DFT results

| crystal | case | theory | mean Born effective charge of Ga (perpendicular to c) [e] | mean Born effective charge of Ga (along c) [e] | mean Born effective charge of B (perpendicular to c) [e] | mean Born effective charge of B (along c) [e] | mean Born effective charge of N (perpendicular to c) [e] | mean Born effective charge of N (along c) [e] |
|---|---|---|---|---|---|---|---|---|
| w-GaN:B with B at 8.33% of cation sites | (0001) film at +2% biaxial strain, one quasi-random Ga44B4N48 cell | r2SCAN+rVV10 | 2.65 | 2.78 | 2.41 | 2.38 | -2.63 | -2.74 |